Calculated properties

monoclinic ZrO₂ (space group No. 14), pair made of a Ti dopant on a Zr site and a Ge dopant on a Zr site, in its lowest form at each charge / HSE06 (remark: the pair may not be bound; the supercell may bias an open shell's anisotropy; its two charges lie on unlike sites or axes; not checked against measurements) / thermodynamic transition level ε(-2/-3) relative to the valence band maximum at a hydrostatic volumetric strain of -1.5% 4.216 eV / thermodynamic transition level ε(-2/-3) relative to the valence band maximum at a hydrostatic volumetric strain of +1.5% 4.058 eV / (-2/-3) charge transition level above the VBM at -2% biaxial strain in the (001) plane 4.410 eV / (-2/-3) charge transition level above the VBM at +2% biaxial strain in the (001) plane 3.952 eV / CTL (-2/-3) referenced to the valence band edge at -1% strain, uniaxial loading along [100] 4.186 eV / CTL (-2/-3) referenced to the valence band edge at +1% strain, uniaxial loading along [100] 4.066 eV
Co(CH₂CHCH₂) adsorbate on the Co/Si-terminated CoSi₂(110) facet / rev-vdW-DF2 (remark: this method missed its lab check) / formation energy referenced to solid Co and gas-phase CH₄ and H₂ 1.39 eV
amorphous Ga-Zn-O with Ga:Zn = 1:1, O atom (bonded to 2 Ga and 1 Zn; 4.00 Å from the defect) at interstitial H (charge -1; as H on metal; nearest metals Zn at 1.6 Å, Zn at 1.7 Å, Ga at 3.2 Å, Ga at 3.2 Å and Ga at 3.5 Å) / r²SCAN (remark: not checked against measurements; a learned potential made the glass; usually not the lowest form at this charge; includes a lasting rearrangement of the glass; without the cell's charged background, about 0.2 eV higher per unit of positive charge; with the core hole its sign may differ) / initial-state O 1s binding energy relative to the average for oxygen in the defect-free film 0.14 eV / initial-state ΔBE(O 1s) vs. the same atom without the defect 0.06 eV
HCOOH* dissociating to HCO* + OH* on Ir(111) carrying 1.9 preadsorbed (EtCp) per square nanometre, 1.61 nm² cell / harmonic transition-state theory on r²SCAN+rVV10//rev-vdW-DF2 (remark: the same calculation in rev-vdW-DF2 missed its lab check on clean surfaces' barriers) / log10(k_1/s⁻¹), forward step, T = 200 °C 9.4 / log10(k_1/s⁻¹), forward step, T = 300 °C 9.5 / log10(k_1/s⁻¹), forward step, T = 400 °C 9.6 / log10 of the reverse rate constant in s⁻¹ at 300 °C, per site at unit coverages 8.9
a parallel bilayer of GaSe-type AlSe on HfSe2 in AbC BccB stacking, sites lettered from the bottom, anions in capitals, strained to a common lattice / optB86b-vdW (remark: not checked against measurements) / calculated E_g 0.52 eV
(101) surface of α-cristobalite SiO₂ with 4.9 Q³ silanols/nm², band of the Si-O stretch of O bonded to Ga and Si (mixed with the Ga-O stretch of O bonded to Ga and Si; one mode per cell) at the reacting site before the step Ga-O-H* + HfCl4 → Ga-O-HfCl3* + HCl (earlier: GaMe3 binds at O-H and loses Me as CH4, then H2O replaces the grafted group's Me with OH, releasing CH4 (twice)), 1.6 nm² cell / r²SCAN+rVV10 (remark: not checked against measurements) / IR band intensity per simulation cell (electric field along the surface normal) 89 km/mol
clean AlN(101̄0), ordered monolayer of the carboxylic acid C7H5F9O2 (R-COOH → RCOO* + H*, R = 1H,1H,2H,2H-perfluorohexyl, H* on a surface anion) / r²SCAN+rVV10 on rev-vdW-DF2 geometries (remark: this kind of calculation missed its lab check) / packing density with the lowest energy per molecule among 2.16, 2.59 and 3.24 2.16 molecules/nm²
EtSH adsorbed on diamond(111), with one H on each top C atom, coverage 1.14 per nm², intact / ωB97M-V//r²SCAN+rVV10 (remark: not checked against measurements) / adsorption energy E_ads (negative = exothermic) -0.36 eV
AlSb (F-43m) with 6.25% of the Sb atoms replaced by O (1.1×10²¹ cm⁻³), periodic array of neutral dopants, at the undoped r2SCAN+rVV10 lattice, site symmetry 3m, no spin-orbit coupling / HSE06 on r²SCAN geometries (remark: not checked against measurements) / calculated band center of the lowest spin-majority impurity band in the band gap, measured from the valence band maximum 0.46 eV / calculated bottom of the lowest majority-spin dopant-induced band in the gap, with respect to the VBM 0.11 eV / calculated upper edge of the lowest impurity band for majority spin in the forbidden gap relative to the valence-band top 0.55 eV / lowest in-gap impurity-band filling (majority spin) 100 % / percentage of the lowest majority-spin impurity band in the gap residing on O 7 % / oxygen-neighbour weight of the lowest majority-spin impurity band in the gap 27 %
bare (001) surface of monoclinic HfO₂, C atom (bonded to 2 H and 2 C; one of 2 alike) of intact adsorbed Ru(EtCp)2, coverage 0.95 per nm² / r²SCAN on r²SCAN+rVV10 geometries (remark: the surface is metastable, as it has a lower form; partly dissociated, with a bond stretched by over 18%; a bond of the surface opens) / ground-state Bader charge of C 0.12 e / final-state partial charge on C from Bader analysis, including the charge of the core hole -1.08 e / core-hole-induced increase in the adsorbate's Bader electron count (overestimates CT) 0.15 / peak-to-peak variation of the initial-state carbon 1s shift among like atoms 0.34 eV
h-BN (space group No. 194), pair made of a N antisite on the B site and a Be dopant on a B site, at the measured lattice, charge 0, spin 1/2, about Cs symmetry, nucleus: N with 1 N at 1.40 Å and 2 B at 1.46 to 1.51 Å, 1.4 Å from the atom with the most spin / r²SCAN on HSE06 geometries / e²Qq/h (¹⁴N) 5.63 MHz / atomic spin population (Voronoi partitioning) 0.077 electrons
Ag solute at the bcc Mo Σ3 (110) twist boundary, substituting for Mo, 2.37 solute atoms per nm² / LAK + Landauer transport (remark: the same calculation in r2SCAN missed its lab check on pure metals' clean boundaries; may not be converged) / impurity-induced excess boundary resistance (resistance × area) 0.159 fΩ m² / Sharvin-corrected specific resistance 0.951 fΩ m² / average electron reflection coefficient 51.4 % / Landauer–Büttiker conductance per unit area 0.5404 ×10¹⁵ S/m²